- Pca2_1 Hf0.5Zr0.5O2 (010) slab in vacuum (2 cation layers), [001] polar axis, Hf and Zr on alternating atomic planes, pristine surfaces: r²SCAN+rVV10 (remark: not checked against measurements; it may have no barrier to the lower form; only metastable; the k-mesh can miss a band edge) E_vac − E_CBM(bulk) averaged over both faces 2.69 eV